DFT results

rutile germanium dioxide by r²SCAN -> mean on-site interatomic force constant (IFC) for Ge 440 N/m, mean on-site interatomic force constant (IFC) for O 307 N/m
BaCaCrF7 (barium calcium chromium fluoride) (P2/c, no. 13), for T = 300 K by r2SCAN+U -> phonon frequency below which 50% of the heat is carried 45 cm⁻¹, phonon frequency below which 90% of the heat is carried 209 cm⁻¹
Rb2PtH4 (rubidium platinum hydride) (P42/mnm, no. 136), CB electrons by HSE06 + spin-orbit coupling -> Seebeck coefficient S at T = 300 K and doping concentration 1e+18 cm⁻³ -669 μV K⁻¹, Seebeck coefficient S at T = 300 K and doping concentration 1e+19 cm⁻³ -471 μV K⁻¹, Seebeck coefficient S at T = 300 K and doping concentration 1e+20 cm⁻³ -276 μV K⁻¹, Seebeck coefficient S at T = 300 K and doping concentration 1e+21 cm⁻³ -93 μV K⁻¹
Nd2NiMnO6 double perovskite, for T = 600 K by r2SCAN+U -> phonon frequency below which 50% of the heat is carried 56 cm⁻¹, phonon frequency below which 90% of the heat is carried 205 cm⁻¹